compound	space group	case	theory	minimum ħω_p over polarizations [eV]	principal plasma energy ratio ħω_p,mid/ħω_p,max	spectral width of the transparent region above the lowest plasmon frequency [eV]	633 nm reflectivity [%]	localised surface plasmon Q factor (−ε1/ε2) for 633 nm light	lightness in CIE L*a*b* colour space
orthorhombic niobium oxide NbO2	Pbcn	wavelength: 633, thickness: 200	DFT (PBEsol)	1.68	0.67	0.71	44	0.47	64